Q: What does RPBE on rescaled r2SCAN geometries give for (111) cleavage with Ti replacing Rh atoms at the fracture plane in Rh (Fm-3m, #225) (Ti areal density 4.0 nm⁻², i.e. 1 per 4 in-plane primitive cells, uncharged cell, interlayer spacing 2.19 Å at the cut) (remark: not checked against measurements; may be of another magnetic state)?
A: The change in the work of rigid separation from the pure host value, per titanium atom is 0.45 eV, the ideal cleavage strength (rigid separation, estimated at the opening where the r2SCAN stress peaks) is 30.2 GPa and the peak traction change Δσ_max/σ_max,0 relative to the pure crystal (estimated at the r²SCAN peak opening) is 1.4 %.